{"compound": "Ta₃AlC₂", "space_group": "P6₃/mmc, #194", "system": "partner: Cu(111)", "method": "a learned potential, on a structure that it relaxed and DFT didn't", "MLIP work of adhesion W_ad with Cu(111) (MLIP-relaxed structure, no DFT relaxation) [J/m²]": 4.09}